{"formula": "Co1 Pd1 Sc1 Sn1", "sg": "P4/nmm, No. 129", "case": "(100) surface", "xc": "GGA-PBEsol", "work function [eV]": 3.96}
{"formula": "Be3 C2 Mg1", "sg": "P6₃mc, No. 186", "case": "(101̄0) surface", "xc": "r²SCAN", "work function [eV]": 2.94}
{"formula": "Hg1 K1 Sn1", "sg": "C2/m, No. 12", "case": "(101̄) surface", "xc": "r2SCAN+rVV10", "work function [eV]": 2.25}
{"formula": "MgTi4Mn2", "sg": "R-3m", "case": "(11-26) surface", "xc": "r²SCAN", "work function [eV]": 3.50}
{"formula": "C3 Ga1 Nb4", "sg": "P6₃/mmc, No. 194", "case": "(101̄2) surface", "xc": "r²SCAN", "work function [eV]": 3.50}
{"formula": "HfFeP", "sg": "Pnma", "case": "(101) surface", "xc": "r²SCAN", "work function [eV]": 3.57}
{"formula": "Fe1 Mn1 Si2", "sg": "P2₁, No. 4", "case": "(101) surface", "xc": "r²SCAN", "work function [eV]": 4.87}
{"formula": "Co2 Pd1", "sg": "P3̄m1, No. 164", "case": "(011̄3) surface", "xc": "r²SCAN", "work function [eV]": 4.49}
{"formula": "As2 Sb2 Te3", "sg": "R3̄m, No. 166", "case": "(101̄7) surface", "xc": "r2SCAN+D4", "work function [eV]": 4.43}
{"formula": "C1 Co2 N3", "sg": "P4̄m2, No. 115", "case": "(100) surface", "xc": "r²SCAN", "work function [eV]": 5.12}
{"formula": "Se5 V1", "sg": "Cmcm, No. 63", "case": "(010) surface", "xc": "r2SCAN+rVV10", "work function [eV]": 4.54}
{"formula": "As4 Cr1 V3 Zr4", "sg": "P2₁/m, No. 11", "case": "(010) surface", "xc": "r²SCAN", "work function [eV]": 3.89}